First-principles data

We ran HSE06 on Be replacing Si in 4H-SiC (4H polytype, charge -1, spin 1/2, on the hexagonal site of Si, about Cs symmetry, nucleus: C with 4 Si at 1.89 to 1.90 Å, 2.95 Å from the atom with the most spin, mean of 2 alike) and found that its isotropic ¹³C hyperfine coupling constant is 12.7 MHz, its ¹³C anisotropic hyperfine parameter b (A∥ = a + 2b) is 5.51 MHz, its Voronoi spin population of the atom is 0.049 electrons, its s-orbital spin population in the atom's PAW sphere is 0.003 electrons and its site-projected net spin of p character (PAW sphere) is 0.029 electrons.
When a substitutional Mg atom paired with a substitutional Si atom in cubic C in Fd-3m (charge +1, spin 1/2, about Cs symmetry, nucleus: C with 3 C at 1.47 to 1.62 Å and 1 Mg at 1.85 Å, with the most spin) is calculated with DD-PBE0 on HSE06 geometries (remark: probably depends on the cell's size), the isotropic ¹³C hyperfine coupling constant is 42.0 MHz, the ¹³C anisotropic hyperfine parameter b (A∥ = a + 2b) is 28.5 MHz and the Voronoi spin population of the atom is 0.235 electrons.